tantalum in No. 229, +1.2% uniaxial strain along [111] by HISS+SOC → calculated band gap 0.00 eV; vs experiment: unstrained Ta (Im-3m): band gap = 0 eV (a metal, no gap)
Ag3Sb in No. 59, +2.25% biaxial strain in the (010) plane by HISS+SOC → calculated band gap 0.00 eV; vs experiment: unstrained Ag3Sb (phase not stated): band gap = 0 eV (metallic, no gap)
Sr5LaMg2Ag4 in No. 139 by HISS → calculated band gap 0.00 eV
K2Li2SnTe4 in No. 42, +3.6% biaxial strain in the (001) plane by hybrid DFT (HSE06) → calculated band gap 1.87 eV
Li6NBr3 in No. 164 by hybrid DFT (HSE06) → calculated band gap 3.11 eV
Rh2In3 in No. 164, -2.4% uniaxial strain along [0001], other dimensions held by DFT-PBEsol → calculated band gap 0.00 eV
Ta2AgCl12 in P-1 by HSE06+D3(BJ) → calculated band gap 0.00 eV
BeScAlSe4 in No. 82, on the lattice of BeGaAlSe4 by hybrid DFT (HSE06) → calculated band gap 3.11 eV
Pd3PtS8 in No. 164 by r2SCAN+rVV10 → calculated band gap 0.00 eV
In2GaAlN4 in No. 111, -2% biaxial strain in the (001) plane by PBEsol+D3(BJ) → calculated band gap 0.78 eV
TiMoZn4 in No. 123 by HSEsol+SOC → calculated band gap 0.00 eV
TlMgGaCl6 in P312 by vdW-DF2 → calculated band gap 2.65 eV